Computed values

[DD-r²SCANH] Ge4Se3Te [#6], +1.6% strain applied along the [010] axis: calculated minimum direct energy gap = 1.107 eV
[HSE06+D3] CS2 [#64]: calculated minimum direct energy gap = 4.252 eV
[vdW-DF3-opt2] TiCdRb2O4 [#82], at the lattice parameters of K2CdTiO4: calculated minimum direct energy gap = 3.410 eV
[DFT-HSE06] B3 BeS, (111) plane strained biaxially by -1.5%: calculated minimum direct energy gap = 6.543 eV, hole conductivity effective mass (directional harmonic mean) = 0.440 mₑ, E_strain = 5.033 meV atom⁻¹, average in-plane stress (tensile positive) = -3.825 GPa
[HSE06+D3(BJ)] PtSnHfS6 [#156]: calculated minimum direct energy gap = 2.260 eV
[PBE0] PbHg3SSe3 [P3m1], -1.5% biaxial strain in the (0001) plane (remark: doubtful): calculated minimum direct energy gap = 1.327 eV
[HISS] HfLi2K2S4 [#12], at the lattice parameters of K2Li2HfSe4: calculated minimum direct energy gap = 3.155 eV, G_VRH = 14.23 GPa, Young's modulus (Voigt–Reuss–Hill average) = 34.45 GPa, ν_VRH = 0.210, polycrystalline longitudinal elastic wave velocity v_l = 3.574 km/s, polycrystalline transverse sound velocity = 2.164 km/s
[DFT-PBEsol] CdBa2O3 [#139], at the lattice parameters of Sr2CdO3: calculated minimum direct energy gap = 2.249 eV
[vdW-DF-cx] Zn7PbO8 [#156]: calculated minimum direct energy gap = 2.101 eV
[evGW@r²SCAN] CsScTe2 [P63/mmc]: calculated minimum direct energy gap = 3.133 eV
[ωB97X] LuHI2 [P63/mmc], +1.6% uniaxial strain along [11-20], other dimensions held: calculated minimum direct energy gap = 8.523 eV
[DFT-HSE06] PtAgCsF6 [#149]: calculated minimum direct energy gap = 4.109 eV
[HSE06+D3(BJ)] H2ZnF4 [#12]: calculated minimum direct energy gap = 6.986 eV
[PBE0] Cu4AlGa2BS8 [C2], -1.5% biaxial strain in the (001) plane: calculated minimum direct energy gap = 3.518 eV
[DFT-HSE06] LiRbGeF6 [#149], (11-20) plane strained biaxially by +3%: calculated minimum direct energy gap = 8.539 eV, median photon energy hν for optical transitions = 18.39 eV, E_strain = 3.160 meV atom⁻¹, average in-plane stress (tensile positive) = 1.364 GPa
[r²SCANh] C18H14O2Se2 [P-1], on the lattice of C18H14O2S2: calculated minimum direct energy gap = 1.732 eV
[DFT-HSE06] InAlAg2S2Te2 [#5]: calculated minimum direct energy gap = 1.642 eV
[HLE17] SiGe3N4O2 [#1], (001) plane strained biaxially by +4.5%: calculated minimum direct energy gap = 2.921 eV
[LAK] ZrCu3LiTe4 [#215], under +3.6% shear between [001] and [110]: calculated minimum direct energy gap = 1.964 eV
[r²SCANh] HfSn3SSe7 [P3m1]: calculated minimum direct energy gap = 1.781 eV
[r²SCAN+rVV10] CH4N2O [#62], under an applied pressure of 2 GPa: calculated minimum direct energy gap = 5.769 eV
[DFT-HSE06] Be4Hg2S3Se3 [#156]: calculated minimum direct energy gap = 2.026 eV, hole conductivity effective mass (directional harmonic mean) = 0.695 mₑ
[DFT-HSE06] CuInSi2O6 [R3], +1% biaxial strain in the (0001) plane: calculated minimum direct energy gap = 2.394 eV, E_strain = 2.784 meV atom⁻¹, average in-plane stress (tensile positive) = 4.874 GPa
[DFT-r2SCAN] Sn7S6Se [#148], at the lattice parameters of Pb7S6Se (remark: doubtful: the gap is so narrow that the bands may be crossed or inverted): calculated minimum direct energy gap = 0.070 eV